Computed values

| crystal | space group | case | method | remark | ledge formation energy per edge repeat unit [meV] | ledge energy per unit length [meV/Å] |
|---|---|---|---|---|---|---|
| Ni | Fm-3m | step along [011] on the (100) surface, unreconstructed, one layer high, from the vicinal (7 -1 1) surface with terraces 8.6 Å wide | GGA-PBEsol | the same calculation in r2SCAN+rVV10 missed its lab check | 208 | 84.8 |
| Pt | Fm-3m | B step (close-packed, with a triangular microfacet) on the (111) surface, unreconstructed, one layer high, from the vicinal (221) surface with terraces 8.0 Å wide | GGA-PBEsol | the same calculation in r2SCAN+rVV10 missed its lab check | 354 | 127.7 |